Calculated properties

Within mBEEF, L21 ScNi₂Al is found to have an electronic density of states near the Fermi level (within about 0.2 eV) of 0.553 states/eV per atom and an average Fermi velocity of 5.194 10⁵ m/s.

Within LDA, the (100) surface of PtB in I4/mmm (7.6 Å film) is found to have an electronic density of states near the Fermi level (within about 0.2 eV) of 0.462 states/eV per atom.

Within optPBE-vdW, the (0 1 0) face of Rb₂WF₄Cl₂ in C2/m (t_film = 12.3 Å) is found to have an electronic density of states near the Fermi level (within about 0.2 eV) of 1.179 states/eV per atom.

Within HSE06, the (11-20) face of Hf₂CSn in R3m (t_film = 6.6 Å) is found to have an electronic density of states near the Fermi level (within about 0.2 eV) of 0.545 states/eV per atom.

Within LDA, the (11-20) face of CaNiSi₂ (calcium nickel silicide) in P6₃/mmc (t_film = 5.8 Å) (remark: doubtful) is found to have an electronic density of states near the Fermi level (within about 0.2 eV) of 0.614 states/eV per atom.

CsPtF₆ (cesium platinum fluoride) in R-3m was studied in BLYP, where its electronic density of states near the Fermi level (within about 0.2 eV) equals 1.654 states/eV per atom.

Within r²SCAN, the (11-20) face of Nb-Pt-Cu compound NbPtCu in P-6m2 (t_film = 6.5 Å) is found to have an electronic density of states near the Fermi level (within about 0.2 eV) of 0.755 states/eV per atom.

A (101) film of Zr2TiZn3 (about 12 Å thick ({310} on the underlying cubic axes), with Cu for the outermost Zn) was studied in PBEsol (remark: doubtful: the cells may be in different spin or electronic states, so their differences needn't come from the stated change), where its electronic density of states near the Fermi level (within about 0.2 eV) equals 0.877 states/eV per atom.

Within r²SCAN+D3(BJ)-ATM, the (11-20) face of ZrTa₂WC₄ (zirconium tantalum tungsten carbide) in R3m (t_film = 7.9 Å) is found to have an electronic density of states near the Fermi level (within about 0.2 eV) of 0.399 states/eV per atom.

The (10-10) face of Mg-Ni compound MgNi in P6₃/mmc (t_film = 12.9 Å) was studied in r²SCAN+rVV10, where its electronic density of states near the Fermi level (within about 0.2 eV) equals 0.609 states/eV per atom.

A nanosheet of TiMo₄S₈Se₂ in Cm (2L) was studied in HSE03, where its electronic density of states near the Fermi level (within about 0.2 eV) equals 0.244 states/eV per atom.

Within WC, the (10-10) surface of YPdZn in P-62m (18.7 Å film) is found to have an electronic density of states near the Fermi level (within about 0.2 eV) of 0.711 states/eV per atom.